Computed values

| crystal | symmetry | case | theory | remark | electron effective mass [m_e] |
|---|---|---|---|---|---|
| LiSr4Nb3O12 | Im-3m | - | PBEsol | - | 0.72 |
| Cd2HgS2Se | Cmc21 | - | PBEsol | - | 0.05 |
| CsLiTeBr2Cl4 | C2 | - | BLYP+D3(BJ) | - | 1.36 |
| ordered AuBr0.5I0.5 | P42cm | two-dimensional crystal, 1 layer | rVV10 | - | 1.35 |
| CrGe2F6 | P-1 | - | BEEF-vdW | doubtful | 2.74 |
| ScSCl | Pmmn | two-dimensional crystal, 2 layers | TPSS | doubtful | 0.81 |
| Sb2STe2 | P2/m | - | HSE06+D3(BJ) | doubtful: the gap is so narrow that the bands may be inverted | 0.18 |
| GeI2 | P63mc | two-dimensional crystal, 4 layers | MS0 | - | 0.24 |
| Th2S2SeH2 | R-3m | two-dimensional crystal, 2 layers | TASK | - | 0.83 |
| SbTeCl | P3m1 | - | PBEsol+D3(BJ) | - | 0.16 |
| NaZn2GaO4 | I-42m | - | HSE06 | - | 0.29 |
| Ca4PbTe5 | I4/mmm | - | PBEsol | - | 0.15 |
| MgAl2Se4 | R-3m | two-dimensional crystal, 2 layers | HLE17 | - | 0.21 |
| CrSeI | P21/m | two-dimensional crystal, 1 layer | r2SCAN+rVV10 | - | 0.56 |
| PdSiS3 | C2/m | - | LDA | - | 0.49 |
| Sr5N2SeS | Cm | - | PBEsol | - | 0.25 |
| ordered Cs0.5Rb0.5MnBr3 | P-6m2 | - | rSCAN | not the ground state | 1.41 |
| ordered Li3PTe3.5Se0.5 | Pm | - | PBEsol | - | 0.58 |
| BeOsSi | I4mm | - | HSE06 | - | 0.51 |
| Sb6S2Te7 | C2/m | - | r²SCAN | doubtful: the gap is so narrow that the bands may be inverted | 0.19 |
| Ag2In2GeO6 | C2/m | - | LDA | - | 0.40 |
| ordered AgBTe0.25S0.25Se1.5 | P1 | - | PBEsol | - | 0.31 |
| Sr2SiF8 | C2/m | - | r²SCAN | - | 0.57 |
| Cd2HgSe2Te | Imm2 | - | mBEEF | - | 0.04 |